r²SCAN predicts that ZnBe<sub>3</sub>Se<sub>4</sub> (No. 215) has a largest Pockels coefficient of 0.33 pm/V, a largest n3r of 4.62 pm/V and a largest n3r over the permittivity along the field of 0.57 pm/V.
r²SCAN predicts that 8H-SiC has a largest Pockels coefficient of 0.39 pm/V, a largest n3r of 6.84 pm/V and a largest n3r over the permittivity along the field of 0.68 pm/V.
r²SCAN predicts that Be<sub>2</sub>GeSiN<sub>4</sub> (No. 82) has a largest Pockels coefficient of 0.12 pm/V, a largest n3r of 1.16 pm/V and a largest n3r over the permittivity along the field of 0.13 pm/V.
r²SCAN gives Ti<sub>3</sub>Pd<sub>4</sub>Sb<sub>4</sub> (No. 121) a largest Pockels coefficient of 0.04 pm/V, a largest n3r of 3.62 pm/V and a largest n3r over the permittivity along the field of 0.15 pm/V.
r²SCAN gives BeAl<sub>2</sub>SiN<sub>4</sub> (No. 121) a largest Pockels coefficient of 0.70 pm/V, a largest n3r of 6.19 pm/V and a largest n3r over the permittivity along the field of 0.71 pm/V.
r²SCAN predicts that BeS (No. 186) has a largest Pockels coefficient of 0.29 pm/V, a largest n3r of 3.22 pm/V and a largest n3r over the permittivity along the field of 0.45 pm/V.
r²SCAN predicts that zinc-blende GeSi (F-43m) has a largest Pockels coefficient of 0.10 pm/V, a largest n3r of 4.65 pm/V and a largest n3r over the permittivity along the field of 0.36 pm/V.